DFT results

Compound	Symmetry	Theory	Remark	Highest zone-center phonon [cm-1]
Ti2Cu3Ga	R-3m	PET-OMat-S (machine-learned potential)	without LO-TO splitting	331